Within transition-state theory on rev-vdW-DF2//r2SCAN+rVV10, the reaction [C6H5N]H* + Mo(NtBu)2(NMe2)2 → [C6H5N]Mo(NtBu)2(NMe2)* + HNMe2 (Mo(NtBu)2(NMe2)2 = bis(tert-butylimido)bis(dimethylamido)molybdenum) at a full inhibitor layer of aniline (bound by aniline → C6H6N* + ½ H2; 2.7 per nm²), less one molecule per cell, on bare W(110) (1.48 nm² cell, gas at 10 Pa) (remark: not checked against measurements; with estimated vibrations) is found to have an Arrhenius activation energy E<sub>a</sub> with the adsorbed state as initial state, T = 250 °C of 0.62 eV, a decadic logarithm of the rate coefficient in s⁻¹ for reaction out of the adsorbed state at 250 °C of 3.3, a log10(k<sub>rev</sub>/s⁻¹) at 250 °C of 8.6 and a log10 of the reactive sticking coefficient at 250 °C of -7.5.

The reaction RuO4 → RuO3* + O* at a full inhibitor layer of diethyl sulfide (bound by Et2S → C2H5S* + C2H5*; 2.2 per nm²) on clean (100)-oriented TiN surface (cell footprint 1.78 nm², gas pressure set to 10 Pa) was studied in transition-state theory on rev-vdW-DF2//r2SCAN+rVV10 (remark: not checked against measurements; an unconfirmed saddle; its electronic state is in doubt; other bonds change too; with estimated vibrations), where its Arrhenius activation energy E<sub>a</sub> with the adsorbed state as initial state, T = 250 °C equals 0.13 eV and its decadic logarithm of the rate coefficient in s⁻¹ for reaction out of the adsorbed state at 250 °C equals 11.9.

Within transition-state theory on ωB97M-V//r2SCAN+rVV10, the reaction O-H* + HfCl4 → O-HfCl3* + HCl at a full inhibitor layer of (dimethylamino)dimethyl(3,3,3-trifluoropropyl)silane (bound by SiMe2(C2H4CF3)(NMe2) + H* → SiC5H10F3* + C2H7N; 2.1 per nm²) on amorphous SiO2 with 4.1 OH per nm² (1.45 nm² cell, gas at 10 Pa) (remark: not checked against measurements; one patch of a glass that a learned potential made; the slab has a lower form; with estimated vibrations) is found to have an Arrhenius activation energy E<sub>a</sub> with the adsorbed state as initial state, T = 250 °C of 0.95 eV, a decadic logarithm of the rate coefficient in s⁻¹ for reaction out of the adsorbed state at 250 °C of 4.0, a log10(k<sub>rev</sub>/s⁻¹) at 250 °C of 10.5 and a log10 of the reactive sticking coefficient at 250 °C of -5.5.

The reaction Ta(NtBu)(NMe2)3 → Ta(NtBu)(NMe2)2* + NMe2* (Ta(NtBu)(NMe2)3 = (tert-butylimido)tris(dimethylamido)tantalum) at a full inhibitor layer of butanethiol (bound by BuSH → C4H9S* + ½ H2; 6.1 per nm²) on clean (111) facet of Cu (cell footprint 1.48 nm², gas pressure set to 10 Pa) was studied in transition-state theory on rev-vdW-DF2//r2SCAN+rVV10 (remark: not checked against measurements; a higher saddle may lie on the way; a surface atom is drawn up, over an unknown barrier; from a constrained structure, not a true saddle; includes a rearrangement of the surface; with estimated vibrations), where its Arrhenius activation energy E<sub>a</sub> with the adsorbed state as initial state, T = 250 °C equals 2.11 eV, its decadic logarithm of the rate coefficient in s⁻¹ for reaction out of the adsorbed state at 250 °C equals -9.9 and its log10(forward TOF / s⁻¹) at 250 °C, without the back reaction equals -21.6.

Within transition-state theory on HSE06-D3(BJ)//r2SCAN+rVV10, the reaction HfCl4 → HfCl3* + Cl* at a full inhibitor layer of aniline (bound by aniline → C6H6N* + H*; 2.7 per nm²), less one molecule per cell, on adsorbate-free amorphous Al<sub>2</sub>O<sub>3</sub> (cell footprint 1.11 nm², gas pressure set to 10 Pa) (remark: not checked against measurements; one patch of a glass that a learned potential made; with estimated vibrations) is found to have an Arrhenius activation energy E<sub>a</sub> with the adsorbed state as initial state, T = 250 °C of 1.04 eV, a decadic logarithm of the rate coefficient in s⁻¹ for reaction out of the adsorbed state at 250 °C of 3.1, a log10(k<sub>rev</sub>/s⁻¹) at 250 °C of 3.0 and a log10(forward TOF / s⁻¹) at 250 °C, without the back reaction of 3.0.

Within transition-state theory on HSE06-D3(BJ)//r2SCAN+rVV10, the reaction Ge-H* + Ru(tmm)(CO)3 → Ge-Ru(CO)3(tmm·H)* (Ru(tmm)(CO)3 = tricarbonyl(trimethylenemethane)ruthenium) on Si<sub>0.5</sub>Ge<sub>0.5</sub>(100)-(2×1):H (1 H per dimer atom) (cell footprint 1.22 nm², gas pressure set to 10 Pa) (remark: r2SCAN+rVV10 missed its lab check on sticking probabilities; a higher saddle may lie on the way; an unconfirmed saddle; from a constrained structure, not a true saddle; one random arrangement of the alloy) is found to have an Arrhenius activation energy E<sub>a</sub> with the adsorbed state as initial state, T = 250 °C of 1.56 eV, a decadic logarithm of the rate coefficient in s⁻¹ for reaction out of the adsorbed state at 250 °C of -1.7, a log10(k<sub>rev</sub>/s⁻¹) at 250 °C of -7.2 and a log10 of the reactive sticking coefficient at 250 °C of -14.3.

The reaction Ru(tmm)(CO)3 → Ru(tmm)(CO)3* (between the inhibitors; Ru(tmm)(CO)3 = tricarbonyl(trimethylenemethane)ruthenium) at a full inhibitor layer of acetone (bound by acetone → C3H5O* + ½ H2; 4.4 per nm²), less one molecule per cell, on clean (0001) facet of Ru (cell footprint 1.57 nm², gas pressure set to 10 Pa) was studied in transition-state theory on optB88-vdW//r2SCAN+rVV10 (remark: not checked against measurements; a lower path may exist; from a constrained structure, not a true saddle; the inhibitors move aside, over an unknown barrier; the top may be a constrained point on the way into the layer; with estimated vibrations), where its Arrhenius activation energy E<sub>a</sub> with the adsorbed state as initial state, T = 250 °C equals 0.73 eV, its decadic logarithm of the rate coefficient in s⁻¹ for reaction out of the adsorbed state at 250 °C equals 5.8, its log10(k<sub>rev</sub>/s⁻¹) at 250 °C equals -7.5 and its log10 of the reactive sticking coefficient at 250 °C equals -3.6.

The reaction O-H* + TiCl4 → O-TiCl3* + HCl at a full inhibitor layer of acetylacetone (enol) (bound by Hacac + OH* → C5H7O2* + H2O; 2.0 per nm²), less one molecule per cell, on amorphous TiO<sub>2</sub> with 4.1 OH per 100 Å² of surface (cell footprint 1.46 nm², gas pressure set to 10 Pa) was studied in transition-state theory on r2SCAN+rVV10 (remark: not checked against measurements; one patch of a glass that a learned potential made; with estimated vibrations), where its Arrhenius activation energy E<sub>a</sub> with the adsorbed state as initial state, T = 250 °C equals 0.59 eV, its log10 of the pre-exponential factor for the reaction from the adsorbed state in s⁻¹ at 250 °C equals 13.1, its decadic logarithm of the rate coefficient in s⁻¹ for reaction out of the adsorbed state at 250 °C equals 7.4, its log10(k<sub>rev</sub>/s⁻¹) at 250 °C equals 9.3, its Arrhenius-form activation energy for release of the gaseous product from the surface at 250 °C equals 0.28 eV and its log10 of the frequency factor for desorption of the gaseous product in s⁻¹ at 250 °C equals 15.2.

The reaction O-H* + HfCl4 → O-HfCl3* + HCl at a full inhibitor layer of CF3C2H4SH (bound by CF3C2H4SH + OH* → C3H4SF3* + H2O; 3.3 per nm²), less one molecule per cell, on amorphous HfO<sub>2</sub> with 6.7 OH per 100 Å² of surface (cell footprint 1.19 nm², gas pressure set to 10 Pa) was studied in transition-state theory on HSE06-D3(BJ)//r2SCAN+rVV10 (remark: not checked against measurements; one patch of a glass that a learned potential made; with estimated vibrations), where its Arrhenius activation energy E<sub>a</sub> with the adsorbed state as initial state, T = 250 °C equals 0.89 eV, its decadic logarithm of the rate coefficient in s⁻¹ for reaction out of the adsorbed state at 250 °C equals 4.5, its log10(k<sub>rev</sub>/s⁻¹) at 250 °C equals 11.2, its Arrhenius-form activation energy for release of the gaseous product from the surface at 250 °C equals 0.16 eV, its log10 of the first-order rate constant for desorption of the gaseous product in s⁻¹ at 250 °C equals 12.7 and its log10 of the reactive sticking coefficient at 250 °C equals 0.0.

The reaction C5H7O2* + H2O → Hacac + OH* at a full inhibitor layer of acetylacetone (enol) (bound by Hacac → C5H7O2* + ½ H2; 2.7 per nm²) on bare Co(0001) (1.47 nm² cell, gas at 10 Pa) was studied in transition-state theory on optB88-vdW//r2SCAN+rVV10 (remark: r2SCAN+rVV10 missed its lab check on layers' densities and losses; a higher saddle may lie on the way), where its Arrhenius activation energy E<sub>a</sub> with the adsorbed state as initial state, T = 250 °C equals 0.68 eV, its decadic logarithm of the rate coefficient in s⁻¹ for reaction out of the adsorbed state at 250 °C equals 4.3, its log10(k<sub>rev</sub>/s⁻¹) at 250 °C equals 12.7 and its log10 of the reactive sticking coefficient at 250 °C equals -7.8.

Within transition-state theory on r2SCAN+rVV10, the reaction Ta(NtBu)(NMe2)3 → Ta(NtBu)(NMe2)2* + NMe2* (Ta(NtBu)(NMe2)3 = (tert-butylimido)tris(dimethylamido)tantalum) at a full inhibitor layer of aniline (bound by aniline → C6H6N* + ½ H2; 2.6 per nm²), less one molecule per cell, on bare Mo(110) (1.54 nm² cell, gas at 10 Pa) (remark: not checked against measurements; from a constrained structure, not a true saddle; its electronic state is in doubt; with estimated vibrations) is found to have an Arrhenius activation energy E<sub>a</sub> with the adsorbed state as initial state, T = 250 °C of 0.30 eV, a log10 of the pre-exponential factor for the reaction from the adsorbed state in s⁻¹ at 250 °C of 9.7, a decadic logarithm of the rate coefficient in s⁻¹ for reaction out of the adsorbed state at 250 °C of 6.8 and a log10(forward TOF / s⁻¹) at 250 °C, without the back reaction of 1.2.

Within transition-state theory on HSE06-D3(BJ)//r2SCAN+rVV10, the reaction Cl* + Hf(NMe2)4 → NMe2* + HfCl(NMe2)3 (Hf(NMe2)4 = tetrakis(dimethylamido)hafnium) on (0001)-oriented β-Si<sub>3</sub>N<sub>4</sub> surface functionalized with chlorine at 6.0 atoms/nm² and NH at 6.0 groups/nm² (cell footprint 1.50 nm², gas pressure set to 10 Pa) (remark: r2SCAN+rVV10 missed its lab check on sticking probabilities) is found to have an Arrhenius activation energy E<sub>a</sub> with the adsorbed state as initial state, T = 250 °C of 2.14 eV, a decadic logarithm of the rate coefficient in s⁻¹ for reaction out of the adsorbed state at 250 °C of -11.9, a log10(k<sub>rev</sub>/s⁻¹) at 250 °C of -18.6 and a log10 of the reactive sticking coefficient at 250 °C of -25.5.

Within transition-state theory on HSE06-D3(BJ)//r2SCAN+rVV10, the reaction Ge-H* + MoOCl4 → Ge-Cl* + MoHOCl3 on Ge(100)-2×1:H, with a single H on every dimer atom (cell footprint 1.28 nm², gas pressure set to 10 Pa) (remark: r2SCAN+rVV10 missed its lab check on sticking probabilities; an electron probably moves on adsorption; its electronic state is in doubt) is found to have an Arrhenius activation energy E<sub>a</sub> with the adsorbed state as initial state, T = 250 °C of 0.89 eV and a decadic logarithm of the rate coefficient in s⁻¹ for reaction out of the adsorbed state at 250 °C of 3.4.

Within transition-state theory on r2SCAN+rVV10, the reaction O-H* + Hf(NMe2)4 → O-Hf(NMe2)3* + HNMe2 (Hf(NMe2)4 = tetrakis(dimethylamido)hafnium) at a full inhibitor layer of (dimethylamino)trimethylsilane (bound by SiMe3(NMe2) + H* → SiC3H9* + C2H7N; 2.8 per nm²), less one molecule per cell, on wurtzite CoO(0001) with 5.7 bridging OH per nm² (a model of native cobalt oxide) (cell footprint 1.40 nm², gas pressure set to 10 Pa) (remark: not checked against measurements; with estimated vibrations) is found to have an Arrhenius activation energy E<sub>a</sub> with the adsorbed state as initial state, T = 250 °C of 0.13 eV, a log10 of the pre-exponential factor for the reaction from the adsorbed state in s⁻¹ at 250 °C of 13.1, a decadic logarithm of the rate coefficient in s⁻¹ for reaction out of the adsorbed state at 250 °C of 11.9, a log10(k<sub>rev</sub>/s⁻¹) at 250 °C of 5.5 and a log10 of the reactive sticking coefficient at 250 °C of -5.2.

Within transition-state theory on optB88-vdW//r2SCAN+rVV10, the reaction Ru(dmbd)(CO)3 → Ru(dmbd)(CO)2* + CO (Ru(dmbd)(CO)3 = tricarbonyl(2,3-dimethylbutadiene)ruthenium) on hexagonal La<sub>2</sub>O<sub>3</sub>(0001) surface with a hydroxyl density of 10.0 OH/nm² (cell footprint 1.20 nm², gas pressure set to 10 Pa) (remark: r2SCAN+rVV10 missed its lab check on sticking probabilities; a lower path may exist; the slab has a lower form; the surface has many forms, and lower ones may exist) is found to have an Arrhenius activation energy E<sub>a</sub> with the adsorbed state as initial state, T = 250 °C of 1.34 eV, a decadic logarithm of the rate coefficient in s⁻¹ for reaction out of the adsorbed state at 250 °C of -0.4, a log10(k<sub>rev</sub>/s⁻¹) at 250 °C of 5.1 and a log10 of the reactive sticking coefficient at 250 °C of -10.7.

Within transition-state theory on rev-vdW-DF2//r2SCAN+rVV10, the reaction C4H10O3P* + H2O → BuPO3H2 + OH* at a full inhibitor layer of butylphosphonic acid (bound by BuPO3H2 + OH* → PC4H10O3* + H2O; 3.4 per nm²) on a-MoO<sub>3</sub> surface (4.1 OH nm⁻²) representing the native oxide of molybdenum (cell footprint 1.46 nm², gas pressure set to 10 Pa) (remark: r2SCAN+rVV10 missed its lab check on layers' densities and losses; from a constrained structure, not a true saddle; one patch of a glass that a learned potential made; with estimated vibrations) is found to have an Arrhenius activation energy E<sub>a</sub> with the adsorbed state as initial state, T = 250 °C of 1.31 eV, a decadic logarithm of the rate coefficient in s⁻¹ for reaction out of the adsorbed state at 250 °C of 1.6 and a log10 of the reactive sticking coefficient at 250 °C of -10.9.

Within transition-state theory on r2SCAN+rVV10, the reaction Ru(dmbd)(CO)3 → Ru(dmbd)(CO)2* + CO (Ru(dmbd)(CO)3 = tricarbonyl(2,3-dimethylbutadiene)ruthenium) on Si(110):H with one Si–H bond per top-layer atom (cell footprint 1.25 nm², gas pressure set to 10 Pa) (remark: this method missed its lab check on sticking probabilities) is found to have an Arrhenius activation energy E<sub>a</sub> with the adsorbed state as initial state, T = 250 °C of 1.61 eV, a log10 of the pre-exponential factor for the reaction from the adsorbed state in s⁻¹ at 250 °C of 13.4, a decadic logarithm of the rate coefficient in s⁻¹ for reaction out of the adsorbed state at 250 °C of -2.2, a log10(k<sub>rev</sub>/s⁻¹) at 250 °C of 8.0 and a log10 of the reactive sticking coefficient at 250 °C of -16.5.

Within transition-state theory on r2SCAN+rVV10, the reaction MoH2(C5H5)* + H2 → MoH3(C5H5)* + H* (with that H on an atom that held the fragment) on hydroxylated monoclinic ZrO2(-111), with 4.5 bridging OH per nm², carrying the product of O-H* + MoCp2H2 → O-MoH2(C5H5)* + CpH (cell footprint 1.33 nm², gas pressure set to 10 Pa) (remark: not checked against measurements; a higher saddle may lie on the way; an unconfirmed saddle; from a constrained structure, not a true saddle) is found to have an Arrhenius activation energy E<sub>a</sub> with the adsorbed state as initial state, T = 250 °C of 0.55 eV, a log10 of the pre-exponential factor for the reaction from the adsorbed state in s⁻¹ at 250 °C of 11.2, a decadic logarithm of the rate coefficient in s⁻¹ for reaction out of the adsorbed state at 250 °C of 5.9, a log10(k<sub>rev</sub>/s⁻¹) at 250 °C of 3.6 and a log10(forward TOF / s⁻¹) at 250 °C, without the back reaction of -1.9.

Within transition-state theory on HSE06-D3(BJ)//r2SCAN+rVV10, the reaction Ru(PhEt)* + H2 → Ru(H2)* + PhEt (with the co-reactant's H-H bond parted) on AlN(0001), with NH2 on three in four of the top Al atoms and NH3 on the rest, carrying the product of Ru(PhEt)(Et-chd) → Ru(PhEt)* + Et-chd (cell footprint 1.00 nm², gas pressure set to 10 Pa) (remark: not checked against measurements; a higher saddle may lie on the way; a lower path may exist; includes a rearrangement of the surface; the polar slab has an unscreened field; the precursor's own reaction is doubtful) is found to have an Arrhenius activation energy E<sub>a</sub> with the adsorbed state as initial state, T = 250 °C of 0.82 eV and a decadic logarithm of the rate coefficient in s⁻¹ for reaction out of the adsorbed state at 250 °C of 3.6.